Compound, System, Method, Remark, Result
interface model of orthorhombic HfO2(100) on a-Al2O3, O atom (bonded to 3 Al at 1.76 to 1.87 Å; 4.9 Å into the amorphous Al2O3 from the interface) in a stack, PBEsol ΔSCF on HSE06 geometries, atoms' shifts narrowly missed their lab check; one small model of the interface; the band offset between the layers probably has the wrong sign, O 1s CLS (ref. mean BE inside o-HfO2) 0.28 eV; initial-state part of the O 1s shift (relative to the mean line inside the orthorhombic HfO2) -0.80 eV; final-state (screening) part of the O 1s shift (relative to the mean line inside the orthorhombic HfO2) 1.08 eV
"clean, 2×1-reconstructed (001) face of silicon", "band of the umbrella of CH3 bonded to Si (one mode per cell) at the reacting site after the step SiH3CH3(g) → SiH2CH3* + H* (at neighbouring atoms of two dimers in one row (bare Ge and bare Ge)), cell covering 2.4 square nanometres", PBEsol, not checked against measurements; the product may have lower forms, IIR per cell (E ⊥ surface) 1.5 km/mol